First-principles data

RbRhS2 (R3m) | r2SCAN+rVV10 (remark: doubtful: it includes the strain energy of another functional's geometry) | formation energy from the elements: -0.96 eV per atom
AlTa2W5 (Pm) | MACE-MPA-0 (machine-learned potential) | arithmetic mean of the Voigt and Reuss shear moduli: 92.45 GPa | Hill-averaged Young's modulus: 249.3 GPa | ν (Hill average): 0.348 | aggregate compressional wave velocity VP: 4.886 km s⁻¹ | transverse acoustic velocity vT in polycrystalline form: 2.357 km s⁻¹ | θD^el: 311.0 K
Ti3Ni4 (I4/mmm) | PBEsol | formation energy from the elements: -0.36 eV per atom
InScAl2N4 (I-4m2) | HSE06 | calculated direct band gap: 3.426 eV